Computed values

Calculations on a free-standing HfO2 slab (parent phase: monoclinic P21/c, orientation: (001), cation layers: 6) (peroxo groups on both surfaces from 1 additional O per 26 Å² on each) with r2SCAN+rVV10 (remark: not checked against measurements) yield a surface stress along the cell's 5.09 Å edge (positive if tensile) of 2.24 N/m, a surface stress perpendicular to the cell's 5.09 Å edge (positive if tensile) of 2.20 N/m and a magnitude of the shear surface stress along the cell's 5.09 Å edge of 1.26 N/m.